| Compound | Method | Result |
|---|---|---|
| Fm3̄m TiN (100)/P6₃/mmc BN (0001) interface | r2SCAN+rVV10 | closest atomic contact across the interface 3.30 angstrom; interface dipole Δ 0.391 eV |
| Fm-3m Ag(111) on R-3c LaAlO3(11-20) | r2SCAN+rVV10 | closest atomic contact across the interface 2.30 angstrom; interface dipole Δ 0.679 eV |
| P6₃/mmc Be (0001)/P4̄m2 Si₃Ge (112) [diamond structure (110)] interface | r2SCAN+rVV10 | closest atomic contact across the interface 2.29 angstrom; interface dipole Δ 0.844 eV |
| Pm3̄m YAg (110)/P2/c YTaO₄ (001) interface | r2SCAN+rVV10 | closest atomic contact across the interface 2.14 angstrom; interface dipole Δ -0.205 eV |
| Fm-3m La(100) on F-43m BN(100), fit 2 | r2SCAN+rVV10 | closest atomic contact across the interface 2.73 angstrom |
| Fm3̄m Pb (110)/P4̄3n Ag₃PO₄ (110) interface | r2SCAN+rVV10 | closest atomic contact across the interface 2.49 angstrom; interface dipole Δ -0.945 eV |
| I4/mmm SrGa₄ (101)/Cmcm BaPdS₂ (010) interface | r2SCAN+rVV10 | closest atomic contact across the interface 2.80 angstrom; interface dipole Δ -0.731 eV |
| Pnma ZrGe(110) on Pbam Bi2Al4O9(010) | r2SCAN+rVV10 | closest atomic contact across the interface 1.85 angstrom; interface dipole Δ -0.144 eV |